| Compound | Symmetry | System | Functional | Remark | Result |
|---|---|---|---|---|---|
| hexagonal SrZnSi (strontium zinc silicide) | No. 194 | fixed BaZnSi cell | r2SCAN meta-GGA | - | DOS within ~0.2 eV of EF 0.265 states/eV per atom |
| trigonal AlAsSiSe | No. 156 | - | PBEsol+D3(BJ) | - | calculated E_gap 0.19 eV |
| tetragonal Nb-Ni compound Nb₅Ni | No. 123 | - | PET-OMat-S (machine-learned potential) | - | B0 175 GPa |
| trigonal Ge₂In₂Te₅ | No. 164 | - | SOGGA | - | DOS within ~0.2 eV of EF 0.240 states/eV per atom |
| tetragonal Cu₂CaGeTe₄ | No. 121 | -2.4% (100) biaxial strain | PBEsol+D3 | - | calculated E_gap 0.40 eV |
| Ca2SnGeCl8 | P-1 | - | HSE06 hybrid DFT | - | calculated E_gap 3.73 eV |
| Li3CeBi2 | P-3m1 | - | HSE06 hybrid DFT | - | calculated E_gap 0.28 eV |
| triclinic SbI₃Br₂Cl₆ | No. 2 | at 4.5 GPa | r²SCAN+D4 | - | calculated E_gap 1.12 eV |
| trigonal ordered In₀.₂₅Ga₀.₅Al₀.₂₅P | No. 156 | - | evGW0@r²SCAN | - | calculated E_gap 2.16 eV |
| HfZr2PtS8 | C2/m | - | LC-ωPBE | - | calculated smallest valence-to-conduction band gap at the same k-point 5.829 eV |
| double perovskite NaLa₂TaO₆ | - | - | r2SCAN meta-GGA | - | lattice parameter a 5.692 angstrom; b-axis lattice constant 5.974 angstrom; cell parameter along the c axis 9.883 angstrom; calculated density 6.912 g/cm³; mean NN distance 2.101 angstrom; ∠(a, c) of the conventional cell 124.3 ° |
| Sr4ZnO5 | I4/mmm | - | PBEsol+D3(BJ) | doubtful | harmonic average of the effective mass of holes over crystal directions 1.659 m_e |
| stannite Cu₂HgGeTe₄ | No. 121 | - | DFT (PBEsol) | - | ΔHf -0.09 eV/atom |
| TiNiGe | P-62m | - | SOGGA | - | DOS within ~0.2 eV of EF 0.657 states/eV per atom |
| orthorhombic Ag-Cu-Au-Sn compound Ag₃CuAu₂Sn₂ | No. 38 | - | DFT (PBEsol) | - | ΔHf -0.04 eV/atom |
| SnGeSi2O8 | P2/m | - | N12 | - | ΔHf -2.14 eV/atom |
| tetragonal Zr-Pt-Ag-Au compound Zr₈Pt₂AgAu | No. 139 | -0.8% (100) biaxial strain | HSE06 hybrid DFT | - | calculated E_gap 0.00 eV |
| MgZn2PBr3 | Pm | - | r2SCAN meta-GGA | without LO-TO splitting | maximum zone-center phonon frequency (no LO-TO splitting) 401 1/cm |
| hexagonal Cs₃BO₃ | No. 176 | - | DFT (PBEsol) | - | softest optical mode frequency at q = 0 (negative if unstable) 30.04 1/cm |
| rhombohedral Ca-Zn-Ga compound CaZnGa₂ | No. 166 | - | DFT-LDA | - | volume 19.3 Å³ per atom |
| tetragonal Ag₂CdI₄ (silver cadmium iodide) | No. 121 | +2.4% biaxial (100) strain at constant perpendicular cell length | DFT (PBEsol) | - | static εr 6.8 |
| cubic Nb-Ta-Mo compound Nb₂TaMo | No. 225 | - | SevenNet-0 (machine-learned potential) | - | vL (polycrystal) 4.524 km s⁻¹; transverse sound velocity vt of the polycrystalline aggregate 1.191 km s⁻¹; Debye characteristic temperature from elastic data 155.6 K |
| trigonal ordered Hg₀.₂₅Zn₀.₇₅S₀.₂₅Te₀.₇₅ | No. 156 | +2.4% (101̄0) biaxial strain | HSE06 hybrid DFT | - | calculated smallest valence-to-conduction band gap at the same k-point 0.349 eV; E(ε) − E(0) 8.900 meV/atom; mean in-plane normal stress in the tension-positive convention 2.076 GPa |
| tetragonal BaRuSb (barium ruthenium antimonide) | No. 129 | - | r²SCAN+D3(BJ) | - | ΔHf -0.56 eV/atom |